Calculated properties

Crystal, Symmetry, Method, Frequency of the strongest Raman-active phonon [cm⁻¹], Percentage of the total Raman spectral area in the strongest line, Scattering efficiency of the most intense Raman band [×10⁻⁹ per cm per sr], Total Raman efficiency S_tot [×10⁻⁹ per cm per sr], Average electronic contribution to the dielectric constant
indium(II) telluride, "P-6m2, no. 187", r²SCAN+rVV10 and r²SCAN, 91, 94, 22000, 24000, 8.55
NaH6TeO6F, "R3, no. 146", r²SCAN+rVV10 and r²SCAN, 661, 20, 110, 550, 2.55
YAlCO, "P6_3mc, no. 186", r2SCAN meta-GGA, 312, 50, 390, 780, 6.73
ordered Ba0.25Sr0.75O, "Cmmm, no. 65", r2SCAN meta-GGA, 442, 58, 8.2, 14, 3.63